With r2SCAN, we obtain for a-Sc0.9Y0.1O1.5 on 4H-SiC (remark: a learned potential made the glass) an insulator density of 3.892 g/cm3 and an ε_inf (insulator) of 4.216.